Computed values

LiNbO3-type LiTaO3, ion: H, by: interstitial, directions: 3
functional: a learned potential (on structures that it relaxed and DFT didn't)
MLIP hydrogen interstitial migration energy for three-dimensional diffusion: 0.996 eV